Computed values

Within EAM (force field), the (100) face of NiCu₅ (C2/m) (6.1 Å thin film) is found to have a surface energy of 1.46 J/m^2. The (100) face of Cr₃GeN (P4̄2₁m) (10.6 Å thin film) was studied in PET-MAD-S 1.6 (machine-learned potential), where its surface energy equals 2.40 J/m^2. Within PBE, the (112̄0) face of Sc₂V (P6̄m2) (7.0 Å thin film) (remark: doubtful: it includes the strain energy of another functional's geometry) is found to have a surface energy of 1.57 J/m^2. Within LDA, the (111) surface of cuprite-type Ag2O (Pn-3m) (8.0 Å film) is found to have a surface energy of 0.74 J/m^2. Within RPBE, the (001) surface of PtPdGeSi (P21/m) (12.2 Å film) (remark: doubtful: it includes the strain energy of another functional's geometry) is found to have a surface energy of 0.85 J/m^2. Within LDA, the (11-20) surface of CdZnO2 (P3m1) (8.4 Å film) (remark: doubtful: it includes the strain energy of another functional's geometry) is found to have a surface energy of 1.08 J/m^2. The (100) surface of LaRhGe3 (I4mm) (8.9 Å film) was studied in r2SCAN (remark: doubtful: it includes the strain energy of another functional's geometry), where its surface energy equals 1.06 J/m^2. Within r2SCAN, the (001) face of SrMgO₂ (Pnma) (11.4 Å thin film) (remark: doubtful: it includes the strain energy of another functional's geometry) is found to have a surface energy of 1.15 J/m^2. Within PBEsol, the (110) surface of beta1-NiZn (P4/mmm) (3.8 Å film) is found to have a surface energy of 1.83 J/m^2. The (112̄0) face of TaSiC₂ (P3m1) (4.8 Å thin film) was studied in PBE (remark: doubtful: it includes the strain energy of another functional's geometry), where its surface energy equals 2.02 J/m^2. Within rSCAN, the (0001) face of CrSi2-type tantalum digermanide (9.1 Å thin film) (remark: doubtful: it includes the strain energy of another functional's geometry) is found to have a surface energy of 1.87 J/m^2. The (11-20) surface of WC-type NbN (P-6m2) (8.8 Å film) was studied in PBEsol, where its surface energy equals 3.24 J/m^2. Within PBEsol, the (001) face of reidite (zirconium(IV) silicate) (I4₁/a) (7.8 Å thin film) is found to have a surface energy of 1.09 J/m^2. The (101̄0) face of NbMo₂ (P3̄m1) (7.9 Å thin film) was studied in PET-MAD-S 1.6 (machine-learned potential) (remark: doubtful: the cells may differ in a second way, such as a distortion that only some of them made, so their differences needn't come from the stated change), where its surface energy equals 2.39 J/m^2. Within PET-OMat-S (machine-learned potential), the (001) face of epsilon-iron monosilicide (11.1 Å thin film) is found to have a surface energy of 2.22 J/m^2. The (001) face of Ni₂GeSi (P2₁) (4.6 Å thin film) was studied in PET-OMat-S (machine-learned potential), where its surface energy equals 0.65 J/m^2.